Simulation summary

schreibersite (Fe3P)
functional: r2SCAN meta-GGA
E_f: -0.26 eV atom⁻¹
observed: formation enthalpy -40 kcal/mol (298 K)

tetragonal RbKGa3 (space group I4/mmm)
functional: r2SCAN meta-GGA
E_f: -0.21 eV atom⁻¹